DFT results

| Formula | Functional | Remark | Al 2p3/2 core ionization energy at an interior site around 4 Å deep (from the vacuum level, calibrated to one experimental peak) [eV] |
|---|---|---|---|
| clean α-Al2O3(1-102) | PBEsol ΔSCF on r2SCAN+rVV10 geometries | its calibration, in a metal, may not carry over | 78.95 |